Task: estimate the harmonic transition-state theory on RPBE//rev-vdW-DF2 result for the reaction Ru(OH)* → RuO* + H* on Ru(10-15).
Answer: 200 °C forward rate constant, log10(k/s⁻¹) 5.6, 300 °C forward rate constant, log10(k/s⁻¹) 6.9, 400 °C forward rate constant, log10(k/s⁻¹) 7.9 and log10 of the reverse rate constant in s⁻¹ at 300 °C, per site at unit coverages 2.2

Task: estimate the harmonic transition-state theory on r2SCAN+rVV10//rev-vdW-DF2 result for decomposition of adsorbed Al(CH3)Cl2 to adsorbed AlCl2 and adsorbed CH3 on Al-terminated θ-CuAl2(001) (remark: the same calculation in rev-vdW-DF2 missed its lab check on barriers).
Answer: 200 °C forward rate constant, log10(k/s⁻¹) 6.3, 300 °C forward rate constant, log10(k/s⁻¹) 7.4, 400 °C forward rate constant, log10(k/s⁻¹) 8.1, log10 of the reverse rate constant in s⁻¹ at 300 °C, per site at unit coverages 8.7 and log10 of the reactive uptake coefficient per gas-surface collision at T = 300 °C 0.0

Task: estimate the harmonic transition-state theory on RPBE//rev-vdW-DF2 result for adsorbed BCl + adsorbed H → adsorbed HCl + adsorbed B over Ir(111) (remark: only an estimate, as no saddle converged).
Answer: log10 of the forward rate constant in site⁻¹ s⁻¹ at 200 °C and unit coverages -6.8, log10 of the forward rate constant in site⁻¹ s⁻¹ at 300 °C and unit coverages -3.3, log10 of the forward rate constant in site⁻¹ s⁻¹ at 400 °C and unit coverages -0.8 and log10 of the reverse rate constant in s⁻¹ at 300 °C, per site at unit coverages 12.7

Task: estimate the harmonic transition-state theory on rev-vdW-DF2 result for the loss of one H atom from adsorbed SiH3N(CH3)2 to the Mo(111) surface, leaving SiH2N(CH3)2* and H* (remark: this method missed its lab check on barriers; it probably has a faster way to split).
Answer: 200 °C forward rate constant, log10(k/s⁻¹) 12.9, 300 °C forward rate constant, log10(k/s⁻¹) 12.9, 400 °C forward rate constant, log10(k/s⁻¹) 12.9, log10 of the reverse rate constant in s⁻¹ at 300 °C, per site at unit coverages -0.5 and log10 of the reactive uptake coefficient per gas-surface collision at T = 300 °C 0.0